Compound & Functional & Ta-Br distance (new bond, first product) [Å] & Ta-Br Mayer BO (bond formed, product 1) & Hirshfeld stockholder charge on the first product's tantalum atom [e] & Length of the new hydrogen–fluorine bond in the second reaction product [Å] & Mayer bond order (MBO) of the newly formed H–F bond in the second product \\
\hline
reaction of TaF5 with HBr to form TaBrF4 and HF in the gas phase & ωB97X-D3(BJ) & 2.41 & 1.18 & 0.90 & 0.93 & 0.97 \\